Simulation summary

We ran DFT-PBEsol on a (110) film of Zr2MoCu (about 7 Å thick, with Ni for the outermost Cu) and found that its density of states N(E) averaged over approximately E_F ± 0.2 eV is 1.281 states/eV per atom. We ran hybrid DFT (HSE06) on the (11-20) surface of CuZnTe2 in P3m1 (4.1 Å film) and found that its density of states N(E) averaged over approximately E_F ± 0.2 eV is 0.271 states/eV per atom. We ran DFT (r2SCAN) on FeCo₂Pt₅Ni₂ (110) in #10 (d_slab = 9.2 Å) and found that its density of states N(E) averaged over approximately E_F ± 0.2 eV is 0.799 states/eV per atom, its spin polarization near the Fermi level is -55.40 % and its maximum local spin moment is 3.498 μB. We ran HSE06+D3(BJ) on ZrNbSe₄ in #10 and found that its density of states N(E) averaged over approximately E_F ± 0.2 eV is 0.342 states/eV per atom.